First-principles data

r2SCAN meta-GGA gives Au on Al's site in alpha-Al2O3 [R-3c] (charge +2, atom: O with 3 Al at 1.88 to 2.01 Å and 1 Au at 1.98 Å, 2.0 Å from the defect) a net Bader charge on O in the ground state of -1.29 e and an O Bader charge variation ΔQ with respect to the perfect lattice of 0.38 e. r2SCAN on r2SCAN+rVV10 geometries predicts that an O atom (in CH2O2; bonded to H and C) of reacted HCOOH (turned into C2H5O2 (with CH3 from the slab, on Si)) on amorphous SiO2 with 4.1 Si-CH3 groups/nm² (coverage 0.69 × 10¹⁴ cm⁻²) (remark: one small patch, and a learned potential made the glass; other products may be lower) has a net Bader charge of the oxygen atom in the ground state of -1.21 e, an atoms-in-molecules (AIM) charge on O with the core vacancy present and its charge counted of -0.89 e and a number of electrons gained by the adsorbate on core-hole formation from Bader analysis, which overestimates the charge transfer of 0.32. r2SCAN meta-GGA gives a H interstitial defect in rutile (titanium dioxide) (defect charge of +1) an O Bader charge (one atom, 1.0 Å from the defect center) of -1.32 e, an O Bader charge (one atom, 2.0 Å from the defect center) of -1.20 e, a ⟨q_Bader⟩ over 2 O atoms at 2.2 Å from the defect centre of -1.18 e, a ⟨q_Bader⟩ over 2 O atoms at 2.4 Å from the defect centre of -1.17 e, a Ti Bader charge (one atom, 2.4 Å from the defect center) of 2.32 e and a ⟨q_Bader⟩ over 2 Ti atoms at 2.5 Å from the defect centre of 2.33 e. r2SCAN meta-GGA gives a N-for-O substitution paired with a Mg-for-Hf substitution in monoclinic HZO (HfZrO4) [Pc, monoclinic] (polar orthorhombic phase, alternating Hf/Zr (001) layers, charge state -1, O site coordinated by 2 Hf (2.04–2.14 Å) and 1 Zr (2.17 Å)) an O Bader charge (one atom, 3.0 Å from the defect center) of -1.32 e, a q_Bader(O) for one atom 3.1 Å from the defect center (lower of 2 distinct values at this distance) of -1.37 e, a Bader charge of one O atom 3.1 Å from the defect center (higher value of the 2 types at that distance) of -1.30 e, a Zr Bader charge (one atom, 3.2 Å from the defect center) of 2.65 e, an O Bader charge (one atom, 3.4 Å from the defect center) of -1.33 e and an O Bader charge (one atom, 3.7 Å from the defect center) of -1.33 e.